DFT results

crystal & symmetry & functional & cell volume per atom [Å³/atom] \\
\hline
Ag$_3$SbO$_3$ & P$\bar{3}$, No. 147 & r2SCAN+rVV10 & 14.8 \\